First-principles data

HSE run on Dy2O3 [Ia-3], Na on Dy's site, on the 8a site with 6 O neighbours at a mean 2.28 Å finished: d_min(Na–O), q = +2 = 2.17 Å, off-centre displacement of the Na atom at charge +2 = 0.60 Å, d_min(Na–O), q = 0 = 2.18 Å, off-centre displacement of the Na atom at charge 0 = 0.36 Å, d_min(Na–O), q = -1 = 2.35 Å, off-centre displacement of the Na atom at charge -1 = 0.12 Å
DD-RSH-CAM run on rutile stannic oxide [P4_2/mnm], substitutional sodium impurity at the tin site (NaSn) (remark: this charge state isn't settled) finished: d_min(Na–O), q = 0 = 2.10 Å, off-centre displacement of the Na atom at charge 0 = 0.12 Å
r²SCAN run on tetragonal barium titanium oxide [P4mm], substitutional sodium impurity at the titanium site (NaTi) (remark: the perfect host is probably unstable at 0 K) finished: d_min(Na–O), q = +1 = 2.17 Å, off-centre displacement of the Na atom at charge +1 = 0.10 Å
HSE run on alpha-gallia, substitutional sodium impurity at the gallium site (NaGa) (remark: this charge state isn't settled) finished: d_min(Na–O), q = +4 = 2.04 Å, off-centre displacement of the Na atom at charge +4 = 0.49 Å